| Formula | Case | Functional | Remark | Shortest bond length O-Hf [Å] | Longest bond length O-Hf [Å] |
|---|---|---|---|---|---|
| amorphous HfO2 with 6.7 OH groups/nm² | surface O atom (bonded to 3 Hf; 3.9 Å below the adsorbate-free surface's top heavy atom) beside intact adsorbed ZrCp(NMe2)3, adsorbate coverage of 0.84 per nm² | r²SCAN+rVV10 | one small patch, and a learned potential made the glass; a bond of the surface opens | 1.99 | 2.18 |